perovskite (SrTiO3)_8 containing 4 substitutional Ba at Sr positions (one quasi-random cell, (110) film clamped to the lattice of SrRuO3, space group Ama2, pseudocubic axes a ≤ b, single domain at 0 K and fixed strain) was studied in r2SCAN+rVV10 with PBEsol's Born charges and ε∞ (remark: this method missed its lab check; functionals give different space groups; for one orientation of the dopants; seems to include a switch that may be irreversible; the cell is polar, so this may be a frozen ferroelectric's response; r2SCAN+rVV10 missed a lab check of how strain shifts anatase's soft mode; omits the quantum motion that keeps real SrTiO3 non-polar), where its electric-field-induced polarisation at 1 MV/cm along the softer of the two film-normal directions equals 56.61 μC/cm² and its energy density ∫E dP on charging to 1 MV/cm in the softer of the two out-of-plane directions equals 2.37 J/cm³. The reaction B-N + H2S → B-SH + H-N of one molecule with one B-N bond in amorphous sp²-bonded BN (at one 1.48 Å bond picked for a low transition state and for a low product, with the attacked B bonded to 3 N, and the leaving N to 3 B at angles of 102° and 143° to the bond) was studied in r2SCAN+rVV10 (remark: this method missed its lab check on reaction energies; the glass is a bond-switching model; other bonds change too), where its ΔrG at 25 °C and gas partial pressures of 1 bar each equals -1.34 eV, its ΔrG at 400 °C and gas partial pressures of 1 bar each equals -0.69 eV and its ΔrG at 900 °C and gas partial pressures of 1 bar each equals 0.13 eV. Within r2SCAN on r2SCAN+rVV10 geometries, a C atom (bonded to 3 H and N; one of 3 alike) of intact adsorbed AlH3(NMe3) on adsorbate-free Rh(111) (coverage 1.01 per nm²) (remark: partly dissociated, with a bond stretched by over 18%; the hole is probably overscreened in this small cell; a charge-transfer final state, so the main line may lie higher) is found to have an atoms-in-molecules (AIM) charge on C with the core vacancy present and its charge counted of -0.83 e and a Bader electrons gained by the adsorbate upon core-hole creation (overestimates the charge transfer) of 0.58. Within rev-vdW-DF2, the surface reaction C2H6* → C2H5* + H* over θ-CuAl2(101) (Al/Cu termination) (remark: not checked against measurements) is found to have a reaction energy for separately adsorbed reactants and products of 0.19 eV. A substitutional F impurity at the O site paired with a substitutional Al impurity at the Zr site in HfZrO4 (hafnium zirconate) in Pc (polar orthorhombic phase, Hf and Zr in alternate (001) planes, charge -1, spin 1/2, on the O site with 1 Hf and 2 Zr at a mean 2.11 Å, about C1 symmetry, nucleus: Hf with 7 O at 2.05 to 2.28 Å, 3.29 Å from the atom with the most spin) was studied in r2SCAN on HSE06 geometries, where its net unpaired spin inside the atomic Voronoi polyhedron equals 0.113 electrons. Within HSE06 hybrid DFT, a substitutional Ba impurity at the Ge site in rutile germanium(IV) oxide in P4_2/mnm (with the pure elements as reservoirs) (remark: not converged with the cell's size; not checked against measurements) is found to have an E_f(q = +1, EF = E_VBM) of 8.09 eV. A C interstitial in monoclinic zirconium(IV) oxide (net spin 0 μB at charge 0 and 1 μB at charge -1, in a metastable form at charge 0) was studied in HSE06 hybrid DFT (remark: one charge is never the lowest (negative U); the host also self-traps holes; such values missed their lab check), where its emission FWHM at 0 K for hole capture in charge state -1 equals 0.60 eV. Within HSE06 (partly with r2SCAN force constants) + T-matrix and Boltzmann transport, a substitutional W impurity at the Ga site in GaAs (gallium monoarsenide) (neutral, 1 unpaired electron, 1e20 defects/cm³) (remark: the same calculation in r2SCAN missed its lab check; leaves out scattering by the defect's spin or reorientation; from a small supercell, whose images affect the defect strongly; the force constants are rough) is found to have a mode-averaged phonon-defect scattering rate at ν = 0.5 THz of 0.063 ns⁻¹, a mode-averaged phonon-defect scattering rate at ν = 1 THz of 1.0 ns⁻¹, a mode-averaged phonon-defect scattering rate at ν = 1.5 THz of 6.9 ns⁻¹, a mode-averaged phonon-defect scattering rate at ν = 2 THz of 42 ns⁻¹, a mode-averaged phonon-defect scattering rate at ν = 3 THz of 40 ns⁻¹ and a mode-averaged phonon-defect scattering rate at ν = 4 THz of 12 ns⁻¹. The ligand transfer F* + SiH4 → H* + SiH3F, which hands H to a top Ga atom (originally bonded to 3 F and 2 O) on fluorinated β-Ga2O3(010), with 11.6 F per nm² (1.37 nm² cell) was studied in r2SCAN+rVV10 (remark: the surface is metastable, as it has a lower form), where its hydrogen-gallium distance in the transition-state geometry, for the bond that forms equals 1.61 Å, its silicon-fluorine distance in the transition-state geometry, for the bond that forms equals 1.92 Å, its interatomic Si-H distance in the activated complex (bond cleaved by the reaction) equals 1.72 Å, its interatomic F-Ga distance in the activated complex (bond cleaved by the reaction) equals 2.89 Å and its ω_imag at the TS, lower bound on its absolute value equals 213 cm⁻¹. The band of the symmetric W-F stretch of F bonded to Mo and W (mixed with the Mo-F stretch of F bonded to Mo and W; one mode per cell) at the reacting site after the step WF4* → WF3* + F* (earlier: WF6 dissociates at its bond to F, then the fragment gives F to the face) on bare Mo(110) (1.1 nm² cell) was studied in DFT (PBEsol) (remark: such values missed their lab check in r2SCAN+rVV10; the product may have lower forms), where its harmonic vibrational wavenumber ν̃ equals 483 cm⁻¹. Within r2SCAN meta-GGA, interstitially incorporated Ca in H-containing amorphous SiOCN (11% H) (charge 0, mean over cells) (remark: the glass is a bond-switching model) is found to have a QTAIM charge of Ca at the transition state of migration of 1.61 e, a net spin moment at the transition state of migration of 0.0 Bohr magnetons, a nearest-neighbour distance of Ca at the migration saddle point of 2.09 Å and a strain energy of the glass at the transition state of migration of 6.15 eV. the reaction RuH2(PF3)4* → RuH(PF3)4* + H* on Al-terminated RuAl(100) precovered with 4.3 C2H5 per nm² (1.61 nm² cell) was studied in optB88-vdW//rev-vdW-DF2 (remark: the same calculation in rev-vdW-DF2 missed its lab check on clean surfaces' barriers; the program warned about an electronic state), where its transition-state level on the energy profile, with the gas-phase reactant as zero equals 0.46 eV. One impact of a neutral 25 eV Ar atom on Si(100)-(2×1), with one Cl on each dimer atom, after 3.4 exchanges per nm² of Cl for F (incident along the normal, on a line that passes 1.55 Å from F 1.5 Å above the top and 1.89 Å from Si at the top, slab at 0 K, depths below the host's highest atom, negative above it) was studied in r2SCAN molecular dynamics (remark: one trajectory, not a mean), where its projectile depth in the 482.5 fs snapshot equals -4.27 Å. An In atom (bonded to 6 O; 2.86 Å from the defect) at interstitial H (charge -1; as a hydroxyl; nearest metals Ga at 2.3 Å, Ga at 2.3 Å, Ga at 2.7 Å, In at 2.8 Å and In at 2.9 Å) in amorphous phase of In-Ga-Zn-O with 2:3:1 cation stoichiometry was studied in r2SCAN meta-GGA (remark: such values missed their lab check, which had only other elements; a learned potential made the glass; metals trap two of the electrons, and in HSE06 such forms are almost never as stable as charge +1), where its C_Q(¹¹⁵In) equals -160 MHz and its η (EFG) equals 0.88. the Si–N bond-breaking reaction between HF and Si(NH2)2(OH)-NHSiH3 (silicon nitride in the cluster approximation) under aqueous conditions (4 further explicit waters, etchant at 1 mol/L, associative path) was studied in ωB97M-V/SMD//B3LYP-D4 (remark: this method missed its lab check), where its G_rel of the reactant complex (RC) at 25 °C, with the infinitely separated reactants set to zero equals -1.7 kJ/mol, its Gibbs energy of activation Δ‡G for TS1 measured from the isolated reactants (formation of the Si-F bond, 25 °C) equals 7.2 kJ/mol, its Gibbs energy change from the separated reactants to the first intermediate (adduct) at 25 °C equals -44.0 kJ/mol, its Gibbs free energy of the second transition state (H transfer) relative to the separated reactants at 25 °C equals 12.5 kJ/mol, its relative Gibbs energy of the adduct INT2 (25 °C, separated reactants as zero) equals 8.8 kJ/mol and its Gibbs energy ΔG of transition state 3 (involving 2 hydrogen transfers) at 25 °C referenced to the reactants at infinite separation equals 13.0 kJ/mol. The etch step (*Ge)(*Si)(*SiH)Ge(OH) + H2O(g) + H2O(g) → (*Ge)(*SiH)Ge(OH)2 + *SiH + H2O(g) (H2O breaking the Ge-Si back bond, with a second H2O as the proton's relay) on H-terminated Si0.5Ge0.5(100)-(2×1) with one H per dimer atom (at the Ge that starts bonded to O at 1.81, Si at 2.40, Si at 2.48 and Ge at 2.45 Å, whose 2.40 Å bond breaks, 1.22 nm² cell) was studied in r2SCAN+rVV10 (remark: one random arrangement of the alloy), where its length of the newly formed Ge–O bond in the product equals 1.79 Å and its length of the newly formed Si–H bond in the product equals 1.48 Å.